Computed values

The reaction Si-H* + B(OEt)3 → Si-B(OEt)2* + EtOH (ligand exchange on a hydrogen-ended surface) on Si(100)-2×1 fully terminated by H–Si–Si–H dimers (in-plane supercell area of 1.18 nm²) was studied in transition-state theory on r²SCAN+rVV10 (remark: not checked against measurements), where its log10 of the rate constant (s⁻¹) for reaction from the adsorbed state at 100 °C equals -13.5, its log10 of the rate constant (s⁻¹) for reaction from the adsorbed state at 200 °C equals -7.9, its log10 of the rate constant (s⁻¹) for reaction from the adsorbed state at 300 °C equals -4.2 and its log10 of the rate constant (s⁻¹) for reaction from the adsorbed state at 400 °C equals -1.7. The reaction H2O → OH* + H* (dissociative adsorption) on bare monoclinic WO3(001) (1.08 nm² cell) was studied in transition-state theory on rev-vdW-DF2//r²SCAN+rVV10 (remark: r2SCAN+rVV10 missed its lab check on barriers), where its log10 of the rate constant in s⁻¹ from the adsorbed state at 400 °C equals 4.2. Within transition-state theory on r²SCAN+rVV10, the reaction OH* + NH3 → NH2* + H2O (surface group's replacement) on hydroxylated rutile SnO2(110) at terminal and bridging OH coverages of 4.7 and 4.7 per nm² (A = 1.29 nm² per surface cell) (remark: not checked against measurements; sensitive to the slab's thickness) is found to have a log10 of the rate constant in s⁻¹ from the adsorbed state at 300 °C of -7.2 and a log10 of the rate constant in s⁻¹ from the adsorbed state at 400 °C of -4.3. Within transition-state theory on rev-vdW-DF2//r²SCAN+rVV10, the reaction O-CrO2Cl* + H2O → O-CrO2(OH)* + HCl (co-reactant's ligand exchange; following O-H* + CrO2Cl2 → O-CrO2Cl* + HCl; the grafted Cr is bonded to one O of the surface) on α-cristobalite SiO2(101) with 4.9 Q3 silanols (single Si-OH) per nm² (A = 1.63 nm² per surface cell) (remark: r2SCAN+rVV10 missed its lab check on barriers; the products lie above the transition state) is found to have a log10 of the rate constant in s⁻¹ from the adsorbed state at 300 °C of 5.8 and a log10 of the rate constant in s⁻¹ from the adsorbed state at 400 °C of 6.9. Within transition-state theory on HSE06-D3(BJ)//r²SCAN+rVV10, the etch step (*N)SiF3 + HF(g) + NH3(g) → *NH + NH3(g) + SiF4(g) (HF breaking the last Si-N back bond, with NH3 as the proton's relay; once the site has reacted with 2 HF) on a-Si3N4 with 4.3 NH2/nm² and 4.3 NH/nm² (Si site with initial Si-F bond lengths of 1.58, 1.58 and 1.58 Å and Si-N of 1.67 Å, cleavage of the 1.67 Å bond, 1.16 nm² surface cell) (remark: r2SCAN+rVV10 missed its lab check on barriers; its edge-sharing tetrahedra may be unusually reactive; one patch of a glass that a learned potential made; one site of one small amorphous model; the products lie above the transition state; the surface is metastable, as it has a lower form) is found to have a log₁₀(k / 1 s⁻¹), barrier crossing from an intermediate, T = 25 °C of 2.5, a log₁₀(k / 1 s⁻¹), barrier crossing from an intermediate, T = 250 °C of 7.0 and a log₁₀(k / 1 s⁻¹), barrier crossing from an intermediate, T = 600 °C of 9.4. The reaction AlCl3 → AlCl2* + Cl* (dissociative adsorption) on uncovered Pt(111) surface (A = 1.07 nm² per surface cell) was studied in transition-state theory on rev-vdW-DF2//r²SCAN+rVV10 (remark: r2SCAN+rVV10 missed its lab check on barriers; its electronic state is in doubt), where its log10 of the rate constant in s⁻¹ from the adsorbed state at 100 °C equals 8.4, its log10 of the rate constant in s⁻¹ from the adsorbed state at 200 °C equals 9.3, its log10 of the rate constant in s⁻¹ from the adsorbed state at 300 °C equals 10.0 and its log10 of the rate constant in s⁻¹ from the adsorbed state at 400 °C equals 10.4. The etch step (*Ge)2(*GeBr)GeBr + H2O(g) + H2O(g) → (*Ge)2(*GeBr)Ge(OH) + HBr(g) + H2O(g) (H2O replacing Br, with a second H2O as the proton's relay) on Br/Ge(100)-(2×1) with Br-Ge-Ge-Br dimers (simulation cell of 1.28 nm²) was studied in transition-state theory on HSE06-D3(BJ)//r²SCAN+rVV10 with a ωB97M-V cluster correction (remark: r2SCAN+rVV10 missed its lab check on barriers; the products lie above the transition state; the saddle may be that of another motion), where its log10 of the rate constant in s⁻¹ for reaction from the adsorbed state at 25 °C equals -9.0, its log10 of the rate constant in s⁻¹ for reaction from the adsorbed state at 250 °C equals -0.4 and its log10 of the rate constant in s⁻¹ for reaction from the adsorbed state at 600 °C equals 4.0. Within transition-state theory on HSE06-D3(BJ)//r²SCAN+rVV10, the reaction O-H* + (O)2GaEt* → (O)3Ga* + C2H6 (later ligand exchange; following O-H* + GaEt3 → O-GaEt2* + C2H6 and then O-H* + O-GaEt2* → (O)2GaEt* + C2H6; the grafted Ga is bonded to two O and one OH of the surface) on hydroxylated α-Al2O3(0001), with 15.3 bridging OH per nm² (1.37 nm² cell) (remark: r2SCAN+rVV10 missed its lab check on barriers) is found to have a log_10 of the elementary rate constant k in s⁻¹ for passage over the barrier at T = 100 °C of -7.3, a log_10 of the elementary rate constant k in s⁻¹ for passage over the barrier at T = 200 °C of -3.1, a log_10 of the elementary rate constant k in s⁻¹ for passage over the barrier at T = 300 °C of -0.3 and a log_10 of the elementary rate constant k in s⁻¹ for passage over the barrier at T = 400 °C of 1.7.